Simulation summary

compound	case	theory	remark	result
hydroxylated α-cristobalite SiO2(101) with 4.9 single silanols per nm²	reaction O-SiMe2(NMe2)* + HCOOH → O-SiMe2(O2CH)* + HNMe2 (co-reactant's ligand exchange; following O-H* + SiMe2(NMe2)2 → O-SiMe2(NMe2)* + HNMe2; the grafted Si is bonded to one O of the surface), cell cross-section 1.63 nm² parallel to the surface	ωB97M-V//r2SCAN+rVV10 with a CCSD(T) cluster correction	r2SCAN+rVV10 missed its lab check on barriers; the saddle may be that of another motion	forward reaction barrier from the adsorbed state 0.35 eV; ETS relative to separated reactants 0.07 eV; backward barrier from the adsorbed products 0.84 eV; energetic span δE, max(Ej − Ei) with state j after state i, desorption included 0.35 eV
Ir (111), bare	reaction aniline → NHPh* + H* (by N-H scission), cell footprint 1.02 nm²	r2SCAN+rVV10	this method missed its lab check on barriers	transition-state energy relative to the adsorbed state 1.06 eV; ETS relative to the separated reactants -1.86 eV
unmodified (001) face of monoclinic-phase HfO2	etch step CH3Cl(g) → CH3 (on 1 O) + Cl (on 2 Hf) (CH3Cl breaking its C-Cl bond), simulation cell with a 1.06 nm² cross-section parallel to the surface	RPBE//r2SCAN+rVV10	not checked against measurements; the surface is metastable, as it has a lower form	intrinsic barrier from the adsorbed state 1.78 eV; transition state energy with respect to the separated reactants 1.71 eV; reverse activation energy 2.59 eV
dimer-reconstructed Si(100)-(2×1) surface with each dimer atom capped by one Cl	etch step (*Ge)2SiCl2 + HCl(g) → (*Ge)SiCl3 + *GeH (HCl breaking the Si-Ge back bond; once the site has reacted with 1 Cl2; Ge in place of three of the site's Si neighbours), simulation cell with a 1.18 nm² cross-section parallel to the surface	r2SCAN+rVV10	this method missed its lab check on barriers; a lower path may exist; includes the strain of a crowded layer	intrinsic barrier from the adsorbed state 1.76 eV; transition state energy with respect to the separated reactants 1.59 eV; reverse activation energy 1.70 eV; overall activation energy, taken as the largest climb from any state to a later one 1.76 eV
Ge-terminated Si(001)-(2×1), clean apart from the reaction site, with Ge as the top atomic layer	reaction BH* → B* + H* (decomposition of an adsorbed fragment; the group's H moves to a surface Ge atom that is three or more bonds from its site) bridging neighbouring atoms of two dimers in one row (Ge and Ge), cell cross-section 2.36 nm² parallel to the surface	HSE06-D3(BJ)//r2SCAN+rVV10	r2SCAN+rVV10 missed its lab check on barriers; a lower path may exist; a spin crossing wasn't calculated; a state with two lone dangling bonds may have a lower, spin-polarized form; the reference surface relaxed to a lower form; the surface rearranged as it relaxed	forward activation energy 2.82 eV
GaN(11-20) clean surface	reaction In(CH3)3(g) → In(CH3)2* + CH3* (dissociative adsorption; In(CH3)2 goes to the N atom and CH3 to the Ga atom) at two bonded surface atoms (bare Ga and bare N), cell cross-section 1.14 nm² parallel to the surface	r2SCAN+rVV10	this method missed its lab check on barriers; a lower path may exist	forward reaction barrier from the adsorbed state 0.38 eV; ETS relative to separated reactants -1.62 eV; reverse activation energy 0.58 eV
clean Ge(001)-2×1	reaction AsH3(g) → AsH2* + H* (dissociative adsorption) at the two atoms of one dimer (bare Ge and bare Ge), 2.56 nm² cell	r2SCAN+rVV10	this method missed its lab check on barriers	forward reaction barrier from the adsorbed state 0.70 eV; ETS relative to separated reactants -0.12 eV; reverse activation energy 1.64 eV
β-Si3N4(0001) with 6.0 × 10¹⁴ cm⁻² OH and 6.0 × 10¹⁴ cm⁻² NH	reaction N-H* + MoOF4 → N-MoOF3* + HF, cell footprint 1.50 nm²	HSE06-D3(BJ)//r2SCAN+rVV10	r2SCAN+rVV10 missed its lab check on barriers; a lower path may exist; includes a surface proton's move; the slab has a lower form	transition-state energy relative to the adsorbed state 2.44 eV
clean TiN(100)	reaction C5H4N* + H2 → pyridine + H* at a full inhibitor layer of pyridine (bound by pyridine → C5H4N* + ½ H2; 4.5 per nm²), cell footprint 1.78 nm²	optB88-vdW//r2SCAN+rVV10	r2SCAN+rVV10 missed its lab check on layers' densities and losses	transition-state energy relative to the adsorbed state 0.68 eV; ETS relative to the separated reactants 0.54 eV; ΔE, separated reactants → adsorbed products -0.42 eV; energy of the separated products relative to the separated reactants 0.88 eV; by-product desorption energy 1.30 eV
amorphous InGaZnO4 with 6.9 OH per nm²	reaction O-H* + SnMe4 → O-SnMe3* + CH4 (first ligand exchange), 1.16 nm² cell	r2SCAN+rVV10	this method missed its lab check on barriers; one patch of a glass that a learned potential made	barrier height ΔE‡ referenced to the adsorbed reactant state 1.11 eV; TS energy relative to isolated reactants 0.39 eV; backward activation energy from the adsorbed product complex 1.81 eV; overall barrier height including desorption, max(Ej − Ei) over all states i and later states j 1.11 eV
hydroxylated α-Al2O3(0001) surface (15.3 bridging OH nm⁻²)	reaction O-H* + (O)2AlMe* → (O)3Al* + CH4 (later ligand exchange; following O-H* + AlMe3 → O-AlMe2* + CH4 and then O-H* + O-AlMe2* → (O)2AlMe* + CH4; the grafted Al is bonded to one Al, two O and one OH of the surface), cell cross-section 1.37 nm² parallel to the surface	r2SCAN+rVV10	this method missed its lab check on barriers	forward activation energy 2.00 eV